First-principles data

YNi4P2 in R-3m
functional: DFT (r2SCAN)
average QTAIM charge of Y: 1.75 e
average QTAIM charge of Ni: -0.01 e
average QTAIM charge of P: -0.86 e

ScSbSe3 in P21/m
functional: r2SCAN+rVV10
average QTAIM charge of Sc: 1.79 e
average QTAIM charge of Sb: 1.03 e
average QTAIM charge of Se: -0.94 e

SrAs<sub>2</sub>O<sub>6</sub> in No. 162
functional: DFT (r2SCAN)
average QTAIM charge of Sr: 1.72 e
average QTAIM charge of As: 2.87 e
average QTAIM charge of O: -1.24 e

Pu<sub>3</sub>Au<sub>4</sub>Al<sub>2</sub> in No. 12
functional: DFT (r2SCAN)
average QTAIM charge of Pu: 1.38 e
average QTAIM charge of Au: -1.72 e
average QTAIM charge of Al: 1.37 e

Ba2Pt3AuSn4 in P-4m2
functional: DFT (r2SCAN)
average QTAIM charge of Ba: 1.31 e
average QTAIM charge of Pt: -1.24 e
average QTAIM charge of Au: -0.83 e
average QTAIM charge of Sn: 0.48 e

EuBN<sub>2</sub> in No. 167
functional: DFT (r2SCAN)
average QTAIM charge of Eu: 1.81 e
average QTAIM charge of B: 2.23 e
average QTAIM charge of N: -2.02 e

Mg<sub>2</sub>Ag<sub>8</sub>In in No. 44
functional: DFT (r2SCAN)
average QTAIM charge of Mg: 1.55 e
average QTAIM charge of Ag: -0.44 e
average QTAIM charge of In: 0.43 e

Zr<sub>2</sub>FeRu<sub>5</sub>B<sub>2</sub> in No. 127
functional: DFT (r2SCAN)
average QTAIM charge of Zr: 1.70 e
average QTAIM charge of Fe: 0.40 e
average QTAIM charge of Ru: -0.61 e
average QTAIM charge of B: -0.38 e